First-principles data

With r2SCAN, we obtain for the (11-20) surface of Sc2Cu17 [R-3m] an E_surf of 1.52 J/m². Calculations on Ga7AsSe20(10-1) surface [Cm] with r2SCAN+rVV10 yield an E_surf of 0.15 J/m². Calculations on Er4Cu5P7(114) surface [I-42m] with r2SCAN yield an E_surf of 1.05 J/m². With r2SCAN, we obtain for ZrTa2Pd9(114) surface [I4/mmm] an E_surf of 2.10 J/m². With r2SCAN, we obtain for Th3Ni3Sn4(110) surface [I-43d] (spin polarization neglected) an E_surf of 1.21 J/m². With r2SCAN, we obtain for Sr4Ti5Si4O22(001) surface [C2/m] an E_surf of 1.18 J/m². With r2SCAN+rVV10, we obtain for K3Mg2Cl7(100) surface [I4/mmm] an E_surf of 0.30 J/m². Calculations on PbCu2SiS4(10-12) surface [P3221] with r2SCAN yield an E_surf of 0.44 J/m². Calculations on V2Te2O9(111) surface [Fdd2] with r2SCAN+rVV10 yield an E_surf of 0.73 J/m². Calculations on CaCu3Mn3RuO12(02-21) surface [R-3] with r2SCAN yield an E_surf of 1.26 J/m². Calculations on CaIrCu(110) surface [Imma] with r2SCAN yield an E_surf of 1.40 J/m². Calculations on USbAs(001) surface [P4/nmm] with r2SCAN+rVV10 yield an E_surf of 0.91 J/m².